DFT results

Calculations on tetragonal RbMgH2F (P4/mmm, no. 123) with DFT-LDA yield a volume of 13 Å³/atom. Calculations on tetragonal TaNbCu3In3 (P4mm, no. 99) with PET-OMAD-S (machine-learned potential) yield a lowest optical phonon at the zone centre (negative if imaginary) of 56.19 cm⁻¹. Calculations on orthorhombic SrCaSn2O6 (Pmc21, no. 26) with HSE06 hybrid DFT yield a calculated band gap of 3.8 eV. Calculations on tetragonal Pd2AuCu3 (P4/mmm, no. 123) with DFT-LDA (remark: doubtful: it includes the strain energy of another functional's geometry) yield a formation energy of -0.1 eV/atom.